hydroxylated α-Al2O3(0001) slab bearing 15.3 bridging OH per square nanometer of surface, band of the antisymmetric C-H stretch of CH3 bonded to Si (6 modes per cell) at the reacting site after the step O-H* + SiMe3Cl → O-SiMe3* + HCl, 1.4 nm² surface cell; r2SCAN+rVV10 (remark: not checked against measurements; the product may have lower forms); per-cell infrared absorption intensity for light polarized normal to the surface: 28 km/mol
reaction Ru(cyclo[CH2CHCHCHCHCH])(CO)3* → Ru(CO)3* + cyclo[CH2CHCHCHCHCH]* on Ru/Si-terminated CsCl-type RuSi(110); r2SCAN+rVV10//rev-vdW-DF2 (remark: the same calculation in rev-vdW-DF2 missed its lab check; only an estimate, as no saddle converged); barrier height from the adsorbed reactant to the transition state: 0.48 eV
Al-substituted rutile TiO2 (8-f.u. supercell, 2 Al_Ti, 1 oxygen vacancy), (001) epilayer, +2% biaxial strain, most stable atomic arrangement identified, sp. gr. Cm; DFT-PBEsol (remark: not checked against measurements); lowest Γ-point optical phonon frequency (23-atom cell, no LO-TO splitting): 90 cm^-1; highest optical phonon frequency at q = 0 (23-atom cell, no non-analytical correction): 848 cm^-1
a-InGaZnO4 with interstitial H; HISS (remark: a learned potential made the glass; leaves out levels buried in the valence band); σ_sites of the occupied KS H level, charge -1: 0.25 eV
additional aluminum atom in the amorphous SnO2 matrix, q = +3 e, Fermi level in mid-gap, arithmetic mean over the global-minimum sites of the cells; DD-PBE0 on r2SCAN geometries (remark: not checked against measurements; a learned potential made the glass); E_sol (ref. free Al atom): -12.22 eV
Cu2O (Pn-3m, #224), substitutional Cd on the Cu site, using elemental reference phases for the atomic chemical potentials; r2SCAN with HSE06 band edges (remark: not converged with the cell's size; not checked against measurements); midgap formation energy: 0.40 eV; lowest-formation-energy charge state at midgap: 1 e
fcc Ir(111)/hcp Ti(0001)/fcc Ir(111) junction with 2 atomic layers of Ti, bottom-to-top order, 16:13:16 commensurate interface supercell (surface cells per layer), max. strain 1.8%, layer-to-layer twist of close-packed rows 14°, then 14°, top and bottom electrodes aligned; LDA + Landauer transport (remark: the same calculation in r2SCAN missed its lab check on sharp joins of pure metals; an idealized interface; a layer is distorted or partly rebuilt; its magnetic state is unsure; a lower structure may exist); RA: 1.61 fΩ m²; average reflection probability R: 75.6 %; Landauer–Büttiker conductance per unit area: 0.4706 ×10¹⁵ S/m²
polar orthorhombic (Pca21) ZrO2 with Ga on 6.25% of the cation sites and compensating vacancies on 1.56% of the O sites, stress-free, one quasi-random Zr30Ga2O63 cell, uniform polarization reversal with the polar and spacer layers swapping roles; r2SCAN+rVV10; transition-state volume per cation: 33.87 Å³; calculated E_gap (at the transition state): 4.06 eV
trigonal Te (P3121), interstitial Cl; r2SCAN+rVV10; Q_Bader(Cl), q = +1: -0.57 e; Q_Bader(Cl), q = -1: -0.67 e
LaIr3 (R-3m, #166), r²SCAN geometry; r2SCAN+SOC + Boltzmann transport with a constant mean free path (remark: the same calculation in r2SCAN missed its lab check); 1/(e·abs(mean R_H)) at 295 K: 5.67 ×10²² cm⁻³; 295 K Hall mobility per nm of MFP: 0.480 cm²/Vs
gaseous SiH2Br, name: bromosilyl radical; ωB97M-V//ωB97X-D3(BJ); weight of Si-centered 3p orbitals in the vertical-ionization hole orbital: 60 %; weight of Br-centered 4p orbitals in the vertical-ionization hole orbital: 17 %; weight of Si-centered 3s orbitals in the vertical-ionization hole orbital: 12 %; weight of H-centered 1s orbitals in the vertical-ionization hole orbital: 7 %; rms radius of the hole orbital for vertical ionization: 1.7 Å
AlH(CH2CHCH2)(ads) → AlH(ads) + CH2CHCH2(ads) on mixed-terminated (Al/Co) CoAl(110); r2SCAN+rVV10//rev-vdW-DF2 (remark: the same calculation in rev-vdW-DF2 missed its lab check; the barrier may be too low, as DFT didn't follow the whole path; the slab's lower magnetic state isn't used); barrier height from the adsorbed reactant to the transition state: 1.20 eV
fluorinated monoclinic HfO2(-111), with 18.3 F per nm², reaction HfCl4* → Hf vacancy + HfCl4(g) at a top Hf atom (originally bonded to already come out onto the surface, 6.3 Å from its site, and has 6 F), in a rebuilt form of the surface, 1.31 nm² cell; r2SCAN+rVV10 (remark: not checked against measurements; a state may be metastable; includes a rearrangement of the surface; the surface has many rebuilt forms, and lower ones may exist; the surface is metastable, as it has a lower form); energy cost of releasing the etch product from the surface into the gas phase: 2.41 eV
AlN(0001) with 3/4 ML NH2 and 1/4 ML NH3 on the top-layer Al atoms, (cyclopentadienyl)tris(dimethylamido)hafnium adsorbed, surface cell area 1.00 nm²; transition-state theory on ωB97M-V//r2SCAN+rVV10 (remark: not checked against measurements; the polar slab has an unscreened field); Arrhenius parameter E_a of molecular desorption at 250 °C: 0.80 eV; log10 k_des (k_des in s⁻¹) for desorption of the intact molecule at 150 °C: 9.6; log10 k_des (k_des in s⁻¹) for desorption of the intact molecule at 250 °C: 11.4; log10 k_des (k_des in s⁻¹) for desorption of the intact molecule at 350 °C: 12.7
aqueous equilibrium [Ru(H2O)6]³⁺ + C6H5O7³⁻ ⇌ [Ru(C6H5O7)(H2O)3] + 3 H2O, ligand, in any protonation state: citrate; PBE0-D3(BJ)/SMD//B3LYP-D4 with no outer waters (remark: the same calculation in ωB97M-V/SMD missed its lab check; the method's mean absolute error on like measurements is 8.8 log units); binding constant expressed as log10 K at 25 °C: 43.8
Al,Sc-codoped polar orthorhombic (Pca2_1) Hf0.5Zr0.5O2 with Al on 6.25% and Sc on 6.25% of the cation sites and compensating vacancies on 3.12% of the O sites, no applied stress, random alloy modelled by one Hf14Zr14Al2Sc2O62 SQS, single-domain, axis convention: 1 the longest axis, 3 parallel to P on the fluorite-referenced branch; DFT-r2SCAN (remark: not checked against measurements; a more distorted form of the stress-free polar phase is lower); piezoelectric stress coefficient e33: -1.68 C/m2; piezoelectric stress coefficient e31: -1.79 C/m2; piezoelectric stress coefficient e32: -2.03 C/m2; piezoelectric stress coefficient e15: -0.32 C/m2; piezoelectric stress coefficient e24: 0.95 C/m2
ZrNiAl (P-62m, #189), r²SCAN geometry; r2SCAN+SOC + Boltzmann transport with a constant mean free path (remark: not checked against measurements); orbital magnetoresistance with the field perpendicular to the current (three-axis average, field × mean free path = 100 T nm): 0.93 %; orbital magnetoresistance with the field perpendicular to the current (three-axis average, field × mean free path = 1000 T nm): 27 %; orbital LMR at B × MFP = 100 T nm (mean of three axes): 0.38 %; orbital LMR at B × MFP = 1000 T nm (mean of three axes): 14 %
single Cu adatom on C-covered Co(0001) (θ_C = 0.25 ML); RPBE (remark: the added element's arrangement is assumed); shortest adatom–Co bond length at the saddle point of the hop with the lowest activation energy: 2.40 Å; vertical distance above the clean surface's outermost atom at the saddle of the minimum-barrier hop: 0.94 Å; net Bader charge at the saddle point of the lowest-energy hopping path: 0.31 e; size of the adatom's Hirshfeld spin moment at the activated state of the easiest hop: 0.06 μ_B
additional bismuth atom in the amorphous Si3N4 matrix, charge state +3, averaged over the lowest-energy site in each cell; DFT-r2SCAN (remark: a learned potential made the glass; the guest binds to a flaw of the glass in some cells); Bader charge on the Bi atom: 1.69 e; total magnetization: 0 μ_B
TiF4* + SiCl3* → TiF3* + SiCl3F* step on the (111) surface of C54-phase TiSi2 with Si termination; harmonic transition-state theory on rev-vdW-DF2 (remark: this method missed its lab check on barriers; a lower path, on which other bonds change too, may exist; further bonds break past the saddle); 200 °C forward rate constant per site at unit coverages, log10(k/s⁻¹): -4.9; 300 °C forward rate constant per site at unit coverages, log10(k/s⁻¹): -2.3; 400 °C forward rate constant per site at unit coverages, log10(k/s⁻¹): -0.4; 300 °C reverse rate constant per site at unit coverages, log10(k/s⁻¹): 0.1
methylated amorphous SiO2 as a model for SiOCH, with 2.8 Si–CH3 nm⁻² and 1.4 OH nm⁻², reaction [C8H18O3P]* + Ru(tmm)(CO)3 → [C8H18O3P]Ru(tmm)(CO)2* + CO (Ru(tmm)(CO)3 = tricarbonyl(trimethylenemethane)ruthenium) at a full inhibitor layer of octylphosphonic acid (bound by OctPO3H2 + OH* → PC8H18O3* + H2O; 0.7 per nm²), at a gas pressure of 10 Pa, in a 1.45 nm² simulation cell; transition-state theory on optB88-vdW//r2SCAN+rVV10 (remark: not checked against measurements; an unconfirmed saddle; one patch of a glass that a learned potential made; the slab may have a lower form; with estimated vibrations); E_a(from adsorbed state, 250 °C) in the Arrhenius rate law: 2.01 eV; log10 of the rate constant from the adsorbed state in s⁻¹ at 250 °C: -6.3; log10 of the reverse rate constant in s⁻¹ at 250 °C: 8.8; decadic logarithm of the reaction probability per incident molecule at 250 °C: -16.5
monoclinic HfO2, interstitial W atom; DFT-r2SCAN; d_min(W–O), q = +6: 1.89 Å; d_min(W–O), q = +5: 1.92 Å; d_min(W–O), q = +3: 2.05 Å; d_min(W–O), q = +2: 2.07 Å; d_min(W–O), q = +1: 2.10 Å; d_min(W–O), q = 0: 2.11 Å
bare RuAl(110), C atom (bonded to 3 H and Si) of intact adsorbed SiMeCl3, coverage 1.00 per nm²; PBEsol ΔSCF on r2SCAN+rVV10 geometries (remark: its lab check passed, but had no case like this; at best metastable, as a reacted form is lower); C 1s XPS peak position on a Fermi-referenced binding-energy scale calibrated with one measured line: 284.95 eV
Mo(110) surface with a 1/2 ML (2×1) oxygen overlayer in threefold sites, surface Mo atom (bonded to O and 10 Mo, and to O of the adsorbate; 1.1 Å below the adsorbate-free surface's top heavy atom) beside intact adsorbed BuOH, areal coverage of 0.89 per square nanometer; r2SCAN ΔSCF on r2SCAN+rVV10 geometries (remark: its lab check passed, but had no case like this); Mo 3d5/2 XPS peak position on a Fermi-referenced binding-energy scale calibrated with one measured line: 228.20 eV; E_B(Mo 3d5/2) − E_B(substrate Mo 3d5/2): 0.30 eV; Mo 3d5/2 CLS in the initial-state approximation, relative to the substrate peak: 0.44 eV; Mo 3d5/2 core-level shift from the substrate line (final-state part only): -0.14 eV
C-alloyed polar Pca2₁ ZrO2 with C on 3.12% of cation sites, no applied stress, random alloy modelled by one Zr31CO64 SQS, single-domain, axis convention: 1 the longest axis, 3 parallel to P on the fluorite-referenced branch; DFT-r2SCAN (remark: not checked against measurements); elastic modulus C11: 334 GPa; elastic modulus C22: 365 GPa; elastic modulus C33: 371 GPa; elastic modulus C23: 123 GPa; elastic modulus C13: 102 GPa; elastic modulus C12: 126 GPa
the gas-phase dissociative electron attachment e⁻ + Ta(NEtMe)3 → Ta(NEtMe)2⁻ + NEtMe; ωB97M-V//ωB97X-D3(BJ) (remark: not checked against measurements; a ground state's spin is unsure); thermochemical threshold at 0 K: 3.54 eV
F on O's site in amorphous In-Zn oxide (In:Zn = 2:1), mean over sites, Fermi level at the conduction band minimum, against ½F2 and ½O2; DD-PBE0 (remark: a learned potential made the glass; not checked against measurements; some sites trap no further electrons); E^f (q = +1): -1.31 eV
the second transition state in the aqueous cleavage of the Si-C bond of Si(OH)3-CH2OH (a cluster model of a low-k film, as made or after a plasma) by HF2⁻, 3 further explicit waters, etchant at 1 mol/L, associative path; at this point: Si-C breaks and H transfer; ωB97M-V/SMD//B3LYP-D4; Si-C WBO (bond to leaving group): 0.34; IAO atomic charge at the Si centre: 1.87 e; IAO charge on the leaving C: -0.51 e
isolated neutral Ar–Mn atom pair, lowest electronic state found, head-on collision, vs. center-of-mass energy; scalar-relativistic LDA (remark: not checked against measurements); classical turning point at 1 eV: 2.058 Å; classical turning point at 3 eV: 1.778 Å; classical turning point at 10 eV: 1.477 Å; classical turning point at 30 eV: 1.205 Å; classical turning point at 100 eV: 0.911 Å; classical turning point at 300 eV: 0.696 Å
reaction of [Co(H2O)6]²⁺ with C2H7NO in water to give [Co(C2H7NO)(H2O)4]²⁺ and 2 H2O, ligand, in any protonation state: ethanolamine; PBE0-D3(BJ)/SMD//B3LYP-D4 with 12 explicit outer waters (remark: the same calculation in ωB97M-V/SMD missed its lab check; the method's mean absolute error on like measurements is 2.2 log units); binding constant expressed as log10 K at 25 °C: 4.9
WS2, recoiling S atom, 2H polytype, bonded to 3 W, 150-atom cell at 0 K, at r2SCAN+rVV10's lattice, kicked about 3° off the line of one of its bonds, away from that neighbour, 98° from pointing at a bonded neighbour, 133° from the c axis, on a line that passes 0.3 Å from the S atom 4.8 Å ahead; r2SCAN molecular dynamics (remark: not checked against measurements); TDE for any surviving defect: 9.52 eV; threshold displacement energy for Frenkel pair formation (not necessarily involving the struck atom): 9.52 eV
(111) surface of cubic bixbyite Y2O3, initially clean, following adsorption of 4.6 HCl nm⁻², reaction HCl(g) → HCl(surface, split or whole), 1.94 nm² supercell; HSE06//r2SCAN+rVV10 (remark: not checked against measurements; a rebuilt layer, which a real surface needn't reach); avg. reaction energy, zero to current coverage: -2.27 eV; average reaction energy from 3.1 per nm² to this coverage: -1.68 eV